{"formula": "a-BCNH (atomic ratio B:C:N:H = 67:15:12:6, 1.800 g/cm3)", "xc": "r²SCAN+rVV10", "remark": "a learned potential made the glass", "elastic modulus [GPa]": 167.432, "average CN": 4.269, "average nearest-neighbor bond length [Å]": 1.675, "formation energy E_f [eV atom⁻¹]": 0.041, "pressure [GPa]": -4.191}